{"formula": "SnS monolayer (SnS structure type)", "case": "at +4% strain along the zigzag axis with the other axis held, in a form with the cell's two metals shifted opposite ways, on the polar form's lattice", "xc": "r²SCAN", "remark": "not checked against measurements", "energy relative to the polar form [meV per 4-atom cell]": 94.50}
{"formula": "an SnS-type monolayer of GeS", "case": "at +2% strain along the armchair axis with the other axis held, in a form with the cell's two metals shifted opposite ways, on the polar form's lattice", "xc": "GGA-PBEsol", "remark": "not checked against measurements", "energy relative to the polar form [meV per 4-atom cell]": 117.57}
{"formula": "1L-SnSe in the SnS-type phase", "case": "at -2% strain along the armchair axis with the other axis held, in a form with the cell's two metals shifted opposite ways, on the polar form's lattice", "xc": "r2SCAN+rVV10", "remark": "not checked against measurements", "energy relative to the polar form [meV per 4-atom cell]": 40.72}